At the hybrid DFT (HSE06) level, W3Te2SeS3 (Cm) shows a calculated E_g^dir of 1.44 eV.